First-principles data

At the transition-state theory on optB88-vdW//r2SCAN+rVV10 level, the reaction Ru(dmbd)(CO)3 → Ru(dmbd)(CO)2* + CO* (Ru(dmbd)(CO)3 = tricarbonyl(2,3-dimethylbutadiene)ruthenium) at a full inhibitor layer of trimethoxy(propyl)silane (bound by Si(nPr)(OMe)3 → SiC5H13O2* + CH3O*; 1.7 per nm²) on bare TiN(100) slab (1.78 nm² cell, gas at 10 Pa) (remark: not checked against measurements; an unconfirmed saddle; with estimated vibrations) shows a log10 of the rate constant of the reverse reaction in s⁻¹ at 250 °C of 6.6.
According to r2SCAN+rVV10, Cu_4 on clean RuAl(110) (lowest form found, unreacted with the surface) (remark: this method missed its lab check; the program warned about an electronic state; the slab's magnetism may be an artefact) has an energy released per atom when isolated adatoms aggregate into the cluster (positive if exothermic) of 0.32 eV, an adatom detachment energy (one atom, final state an isolated adatom) of 0.57 eV, an E/atom above the bulk metal of 0.34 eV, an average binding energy per atom of the supported cluster, free-atom reference (positive = bound) of 3.79 eV and a ΔE of fission into supported clusters of size 2 and 2 of 0.67 eV.
At the r2SCAN + spin-orbit coupling level, RuTaSi (Ima2) (r2SCAN structure, axes c < a < b) shows a Fermi velocity averaged over the Fermi surface of 2.06 ×10⁵ m/s.
At the a mean-field microkinetic model on rev-vdW-DF2 (worse than guessing on published processes) level, thermal ALD of RhSi on Si-terminated MnP-type RhSi(011) (axes b < a < c) from [RhCl(CO)2]2, then SiH4, then H2 (doses: 10 Pa for 2 s then 100 Pa for 10 s then 100 Pa for 10 s, with 5 s purges) (remark: this model missed its lab check; growth from the precursor alone may be false; the model has no sink for the precursor's carbon, so any that stays limits growth; no sign that the precursor is stable; some by-products' volatility is assumed; saturation is unsure, as dense layers rebuild the surface; a dose's limit may be the assumed depth at some temperatures) shows an ALD window upper limit (scan range 50–400 °C) of 325 °C.
At the LAK + defect scattering theory level, off-center substitutional H at the Ni site in nickel disilicide (NiSi2) (Fm-3m) (remark: not checked against measurements; the real crystal may never be dilute in its defects) shows a residual resistivity per atomic percent in the dilute limit of 22.8 μΩ cm per at.%.
At the rev-vdW-DF2 level, CO/Mo(111) (remark: this method missed its lab check on binding energies) shows a Gibbs free energy change on adsorption (harmonic) at 200 °C and 10 Pa of -0.86 eV, a Gibbs free energy change on adsorption (harmonic) at 300 °C and 10 Pa of -0.62 eV and a Gibbs free energy change on adsorption (harmonic) at 400 °C and 10 Pa of -0.38 eV.
At the DFT-r2SCAN level, V_Al–V_Lu complex in LuAl2 (Fd-3m) (remark: not checked against measurements) shows a volume of migration of 1.9 Å³, a ν_0 (Vineyard) of 9.8 THz and an absolute value of the saddle-point imaginary phonon frequency of 4.0 THz.
According to r2SCAN+rVV10//rev-vdW-DF2, the reaction Co(acac)3(g) + 2 SiH3CH3(g) → CoSi2(s) + 2 CH3CCH(g) + 3 CH2CO(g) + C2H4(g) + 3 CO(g) + 15/2 H2(g) (acac: acetylacetonate) (remark: this method missed its lab check, putting depositions too far uphill) has an electronic energy of reaction of 15.49 eV, a reaction free energy ΔG(T = 200 °C, p_i = 1 bar for each gas) of 4.31 eV, a reaction free energy ΔG(T = 300 °C, p_i = 1 bar for each gas) of 2.35 eV and a reaction free energy ΔG(T = 400 °C, p_i = 1 bar for each gas) of 0.38 eV.
According to BEEF-vdW on rescaled rev-vdW-DF2 geometries, C substituting for one Si atom at a depth of 2.5 Å in Si-terminated tetragonal WSi2(112) (remark: the same calculation in rev-vdW-DF2 missed its lab check on pure metals) has a ΔE_f(C_Si) vs. CH4(g) − 2 H2(g) and solid Si of 3.55 eV and a segregation energy E_seg with respect to the same type of site at a depth of 4.4 Å (negative if this site is favoured) of -1.10 eV.
According to rev-vdW-DF2, TaBr_ads + H_ads -> Ta_ads + HBr_ads on Al3Ta(110) (Al-terminated) has a transition-state Ta–Br bond length for the bond being broken of 4.38 Å, a bromine-hydrogen distance in the activated complex (bond being formed) of 1.51 Å, a ν‡ (magnitude of the imaginary frequency, fixed slab) of 12 cm⁻¹, a net Bader charge on the adsorbate in the activated complex of -0.62 e and a ΔZPE‡ (forward) of -0.02 eV.
At the r2SCAN+rVV10 level, a shorted capacitor of polar (Pca21) Hf0.5Zr0.5O2 (001) between Ta-ended TaN(111) electrodes (8 cation planes thick, ordered alloy, rock-salt TaN strained to fit the film, abrupt single-domain model, polarization counted from cubic fluorite, at the interface that the polarization points away from) (remark: not checked against measurements; an electrode reconstructed) shows an interfacial separation (outermost film cations to first electrode plane) of 2.83 Å, a rumpling of the electrode's first atomic plane of 0.09 Å, a Q_Bader/A of the electrode's nearer half of 5.06 e/nm², a mean Bader charge q_Bader of the film's outermost O of -1.35 e and a maximum height of the film's O atoms above its outermost cation plane of 1.57 Å.
At the ωB97M-V//r2SCAN+rVV10 level, the etch step *Sr + *OH + HCl(g) → *Sr-Cl + H2O(g) (HCl turning OH into H2O, with its Cl going to Sr) on hydroxylated tetragonal SrTiO3(001), SrO-ended, with 3.3 OH that bridge two Sr and 3.3 lattice OH per nm² (1.21 nm² cell) (remark: not checked against measurements; the surface is metastable, as it has a lower form) shows an energy of the separated products relative to the separated reactants of -0.57 eV, an E_rxn at the best site found, isolated reactants to isolated products of -1.15 eV and a reaction energy with products still adsorbed, relative to the separated reactants of -1.75 eV.
At the ωB97M-V//r2SCAN+rVV10 level, an inhibitor layer of butanethiol (bound by BuSH + OH* → C4H9S* + H2O) on OH-terminated amorphous SiO2 (4.1 OH nm⁻²) (1.45 nm² cell) (remark: r2SCAN+rVV10 missed its lab check on layers' densities and losses; one patch of a glass that a learned potential made; the full layer is unfavourable at 200 °C and 100 Pa; the slab has a lower form; this layer may not form) shows a mean reaction energy of the molecules added between 2.8 and 3.4 per nm² of 0.55 eV and a mean reaction energy of the molecules added between 3.4 and 4.1 per nm² of 1.04 eV.
According to scalar-relativistic r2SCAN, an isolated Ru⁰–Sn⁰ atom pair (lowest electronic state found, spin-unrestricted) has a net number of unpaired spins at a separation of 0.9 Å of 0.00, a net number of unpaired spins at a separation of 1 Å of 2, a net number of unpaired spins at a separation of 1.1 Å of 2, a net number of unpaired spins at a separation of 1.2 Å of 2, a net number of unpaired spins at a separation of 1.3 Å of 0.00 and a net number of unpaired spins at a separation of 1.4 Å of 0.00.
At the rev-vdW-DF2 level, H_ad on Cp/Ru(0001) with a Cp surface density of 2.5 nm⁻² (1.59 nm² cell) (remark: this method missed its lab check on clean surfaces) shows a ΔE_f (vs. H2(g)) of -0.74 eV.
At the r2SCAN+rVV10 level, a surface Hf atom (bonded to 6 O, and to Cl of the adsorbate; 1.4 Å below the adsorbate-free surface's top heavy atom) beside intact adsorbed SiMe3Cl on bare, unpassivated (-111) surface of the monoclinic polymorph of HfO2 (coverage 0.76 per nm²) (remark: at best metastable, as a reacted form is lower) shows a minimum Hf–O bond length of 2.05 Å, a longest Hf-O bond distance of 2.15 Å and a surface–adsorbate Hf–Cl bond length of 2.95 Å.